First-principles data

orthorhombic perovskite CaVO3
functional: r2SCAN
magnetic moment per atom: 0.2 μB per atom

bcc Cr
functional: r2SCAN
magnetic moment per atom: 0.0 μB per atom